{"compound": "Cl-terminated Si0.5Ge0.5(100)-(2×1) (one Cl per dimer atom)", "system": "Ru atom (in O3Ru; bonded to 3 O, and to Ge of the surface) of reacted RuO4 (split into O2Ru (on Ge and Si), O (on Ge and Si) and O (on Si)), adsorbed at an areal density of 0.82/nm²", "method": "HSE06 ΔSCF on r²SCAN+rVV10 geometries", "remark": "not checked against measurements; one random arrangement of the alloy; other products may be lower; less sure, as electrons probably drifted into a level that the hole pulls down; less sure for a transition metal in a compound", "Ru 3d5/2 core-level shift with respect to Ru bound to 4 O atoms in gaseous RuO4 [eV]": -8.58}
{"compound": "Si(100)-p(2×2), bare, with buckled dimers", "system": "reaction GaEt3 → GaEt2* + Et* (dissociative adsorption), in-plane supercell area of 1.18 nm²", "method": "r²SCAN+rVV10", "zero-point vibrational energy (ZPVE) correction to the adsorption energy prior to reaction [eV]": 0.00, "zero-point correction to the reaction energy from the separated reactants to the product [eV]": 0.07}